Simulation summary

Crystal  Case  Functional  Remark  Quadrupole coupling C_Q of ¹⁷O [MHz]
low-density amorphous InGaZnO4 (5.24 g/cm³)  O atom (bonded to 2 In and 2 Zn; to 1 In, 1 Ga and 2 Zn without the defect; 3.17 Å from the defect) at an O vacancy holding one H (charge -1; as H on metal; the missing O was bonded to 2 In and 1 Zn; nearest metals In at 1.6 Å, In at 1.8 Å, Zn at 2.2 Å, Zn at 2.6 Å and In at 3.4 Å)  HSE06 on r2SCAN geometries  such values missed their lab check; a learned potential made the glass; metals trap two of the electrons, and in HSE06 such forms are almost never as stable as charge +1  2.46